| compound | symmetry | system | method | remark | result |
|---|---|---|---|---|---|
| Pd3In7 | Im-3m | Bi substituting for Pd, 1 in 12 | r2SCAN+D3(BJ)-ATM+SOC | - | density of states N(E) averaged over approximately E_F ± 0.4 eV 0.276 states/eV per atom |
| tetragonal Ta2Pd9Zn | No. 123 | - | optB88-vdW | doubtful | density of states N(E) averaged over approximately E_F ± 0.4 eV 0.507 states/eV per atom |
| tetragonal Sr2CaZn3Sn4 | No. 115 | - | r2SCAN | - | density of states N(E) averaged over approximately E_F ± 0.4 eV 0.240 states/eV per atom |
| CoPd6Sb | P4/mmm | - | PBEsol | - | density of states N(E) averaged over approximately E_F ± 0.4 eV 1.086 states/eV per atom; electron spin polarization in an energy window around E_F -43.77 %; highest spin moment of any atom 2.128 μB |
| orthorhombic Y7ScSi8 | No. 25 | middle impurity pair | r2SCAN | - | density of states N(E) averaged over approximately E_F ± 0.4 eV 0.494 states/eV per atom; energy of the pair relative to the two isolated defects -0.043 eV |
| tetragonal CoSi4 | No. 139 | indium at the silicon position (InSi), 1 out of 20 | HSE06 | - | density of states N(E) averaged over approximately E_F ± 0.4 eV 0.204 states/eV per atom |
| orthorhombic GeSi6C | No. 38 | phosphorus at the silicon position (PSi) (next to 1 C), 1 out of 24 | GFN1-xTB (tight binding) | - | density of states N(E) averaged over approximately E_F ± 0.4 eV 0.150 states/eV per atom |
| A15 trimolybdenum silicide | No. 223 | gold at the molybdenum position (AuMo), 1 out of 24 | r2SCAN+SOC | - | density of states N(E) averaged over approximately E_F ± 0.4 eV 0.507 states/eV per atom |
| orthorhombic Ba2CuGa7 | No. 21 | - | HSE06 | - | density of states N(E) averaged over approximately E_F ± 0.4 eV 0.295 states/eV per atom |
| Zr2Ta3Fe | R-3m | - | PBEsol | - | density of states N(E) averaged over approximately E_F ± 0.4 eV 0.849 states/eV per atom |
| Cu2SiSe3 | Imm2 | - | r2SCAN | - | density of states N(E) averaged over approximately E_F ± 0.4 eV 0.112 states/eV per atom |
| orthorhombic TiRhAs | No. 62 | hafnium at the titanium position (HfTi), 1 out of 8 | r2SCAN-L | doubtful: the average over energy may be far from the value at the Fermi level itself, and can even change the other way | density of states N(E) averaged over approximately E_F ± 0.4 eV 0.445 states/eV per atom |
| rhombohedral AgInSeTe | No. 160 | arsenic at the tellurium position (AsTe), 1 out of 7 | HSE06 | - | density of states N(E) averaged over approximately E_F ± 0.4 eV 0.198 states/eV per atom |
| A15 V3Ir | - | gold at the iridium position (Au(Ir)), 1 out of 8 | optB86b-vdW | - | density of states N(E) averaged over approximately E_F ± 0.4 eV 0.926 states/eV per atom |
| Pd15AuIn4 | P4/mmm | neutral Au-on-Pd antisite (site 1 of 6), 40-atom cell | r2SCAN | - | density of states N(E) averaged over approximately E_F ± 0.4 eV 0.711 states/eV per atom |
| trigonal Pt3TeSSe4 | No. 156 | - | HSEsol | - | density of states N(E) averaged over approximately E_F ± 0.4 eV 0.161 states/eV per atom |